{"formula": "L12 Pt₃Ag", "case": "biaxial ε∥ = +0.5%, (110) plane", "xc": "PBEsol", "lowest ω_opt(Γ) (< 0 if imaginary) [cm-1]": 122.9}
{"formula": "GeSb2SeTe3", "sg": "Imm2", "xc": "PET-MAD-S 1.6 (machine-learned potential)", "lowest ω_opt(Γ) (< 0 if imaginary) [cm-1]": -98.32}
{"formula": "TiIrCoNi", "sg": "Pmmm", "xc": "PBEsol", "lowest ω_opt(Γ) (< 0 if imaginary) [cm-1]": 166.9}
{"formula": "Na₂CaH₂Cl₂", "sg": "P4/mmm", "xc": "PBE+D3(BJ)", "lowest ω_opt(Γ) (< 0 if imaginary) [cm-1]": -343.9, "ε∞ (isotropic average)": 2.548, "n_avg (long-wavelength limit, mean over directions)": 1.596, "ne − no": -0.063}
{"formula": "WVS₄", "case": "sheet", "xc": "PBEsol", "lowest ω_opt(Γ) (< 0 if imaginary) [cm-1]": 142.9}
{"formula": "InAl₃N₄", "sg": "P3m1", "xc": "PET-OMat-S (machine-learned potential)", "lowest ω_opt(Γ) (< 0 if imaginary) [cm-1]": 98.86}
{"formula": "Fe₂CoPd", "sg": "P4/mmm", "case": "biaxial ε∥ = -3%, (001) plane", "xc": "PET-OMat-S (machine-learned potential)", "lowest ω_opt(Γ) (< 0 if imaginary) [cm-1]": 107.8}
{"formula": "AgNiSn₂", "sg": "P3̄m1", "xc": "SevenNet-0 (machine-learned potential)", "lowest ω_opt(Γ) (< 0 if imaginary) [cm-1]": 95.50}